At the r2SCAN-D4//ωB97X-D3(BJ) level, electron-impact ion-pair formation from gas-phase SiHF2Br giving SiF2Br⁺ and H⁻ (remark: not checked against measurements) shows a thermochemical threshold energy at 0 K of 11.69 eV.

According to CCSD(T)//ωB97X-D3(BJ), the gas-phase dissociative electron attachment e⁻ + Si(OMe)(OEt) → Si(OEt) + OCH3⁻ (remark: not checked against measurements) has a thermochemical threshold energy at 0 K of 3.27 eV.

According to r2SCAN-D4//ωB97X-D3(BJ), the gas-phase dissociative ionization e⁻ + Ge(NH2) → Ge⁺ + NH2 + 2 e⁻ (remark: not checked against measurements) has a thermochemical threshold energy at 0 K of 11.56 eV.

According to CCSD(T)//ωB97X-D3(BJ), the gas-phase dissociative electron attachment e⁻ + SnF2Cl2 → SnFCl2⁻ + F (remark: not checked against measurements) has a thermochemical threshold energy at 0 K of 0.57 eV.

At the r2SCAN-D4//ωB97X-D3(BJ) level, the gas-phase dissociative ionization e⁻ + Ru(acac)(CO) → Ru(CO) + acac⁺ (rearranged) + 2 e⁻ (acac: acetylacetonato) (remark: not checked against measurements) shows a thermochemical threshold energy at 0 K of 12.31 eV.

At the CCSD(T)//ωB97X-D3(BJ) level, dissociative ionization of gas-phase MoO(OH) by electron impact to give Mo(OH)⁺ + O + 2e⁻ (remark: not checked against measurements; some of this molecule's thresholds have a large triples correction) shows a thermochemical threshold energy at 0 K of 14.36 eV.

According to PBE0-D3(BJ)//ωB97X-D3(BJ), the gas-phase ion-pair formation e⁻ + PCl2(NHMe) → PCl2⁻ + NHMe⁺ (rearranged) + e⁻ (remark: not checked against measurements) has a thermochemical threshold energy at 0 K of 7.80 eV.

At the ωB97M-V//ωB97X-D3(BJ) level, electron-impact ion-pair formation from gas-phase RuCl2(CO)2 producing RuCl2(CO)⁻ and CO⁺ (remark: not checked against measurements) shows a thermochemical threshold energy at 0 K of 12.46 eV.